compound & symmetry & method & result \\
\hline
EuLuF5 & C2/c & r2SCAN & conduction-band effective mass 0.59 m0 \\
Nb2V3Ga & R-3m, #166 & r2SCAN & CIELAB lightness 82; color coordinate a* 1; CIELAB b* (+ yellow, − blue) 5; chroma C* 5 \\
Na3Cu2SbO6 & C2/m, #12 & r2SCAN+U & mean Bader atomic volume of sodium 7.8 Å³; mean Bader atomic volume of copper 9.9 Å³; mean Bader atomic volume of antimony 9.1 Å³; mean Bader atomic volume of oxygen 13.7 Å³ \\
MgCo2SbO6 & R3, #146 & HSE06 & max abs(m) in Co atomic spheres 2.58 μ_B \\
CsNa2SbBr6 & R3, #146 & r2SCAN+rVV10 & E above hull 59 meV/atom; crystal binding energy relative to isolated atoms 2.85 eV per atom; theoretical density 3.85 g cm⁻³; energy of formation including the spin-orbit interaction -1.373 eV per atom \\
Cs5Bi2Te5 & C2/m, #12 & r2SCAN+rVV10 & nearest-neighbour Bi–Te distance 2.90 Å; nearest-neighbour Cs–Te distance 3.70 Å \\
FeRuIr & Imm2, #44 & r2SCAN & density of states at the Fermi level with spin-orbit coupling 0.97 per eV per atom; cohesive energy per atom with spin-orbit coupling (SOC) 5.70 eV per atom \\
La8RuIn2 & C2/m, #12 & r2SCAN & unscreened free-electron (Drude) plasma energy 2.25 eV; lowest bare plasma energy over all polarisations 1.92 eV; energy of the lowest plasmon mode 11.10 eV; localised surface plasmon Q factor (−ε1/ε2) for 633 nm light 0.14; percentage of solar radiation absorbed by an opaque slab 38 %; daylight transmission at 10 nm thickness 19 % \\